Computed values

With vdW-DF-C09, we obtain for BaPbTi2O6 [P4/mmm] (remark: doubtful: it includes the strain energy of another functional's geometry) an E_f of -3.0 eV/atom.
With PBE, we obtain for wurtzite ZnO [P63mc] (-0.75% biaxial strain in the (0001) plane) a perpendicular strain ε_⊥ along the (0001) normal of 0.721 %.
With PBEsol, we obtain for Fe3Co10Pt [P3m1] a cell length a of 2.509 Å, a unit cell dimension c of 28.34 Å, a theoretical density of 10.24 g/cm^3, a mean nearest-neighbour (NN) spacing of 2.447 Å, a distance from cobalt to the closest atom in its first coordination shell of 2.409 Å and a longest Co bond length in the first coordination shell of 2.666 Å.
With PBEsol+D3(BJ), we obtain for Mg2Cd3STe4 [Cm] (remark: doubtful: it includes the strain energy of another functional's geometry) an E_f of -0.5 eV/atom.